Simulation summary

Task: estimate the DFT (r2SCAN) result for the C15 YNi₂ (311) surface (top layer a half-occupied layer of Ni, then Y).
Answer: displacement of surface nickel atoms away from the middle of the slab -0.34 angstrom

Task: estimate the DFT (r2SCAN) result for the (102) surface of BaMnPF (P4/nmm) (ending in MnF over Ba).
Answer: displacement of surface manganese atoms away from the middle of the slab -0.28 angstrom and displacement of surface fluorine atoms away from the middle of the slab 0.05 angstrom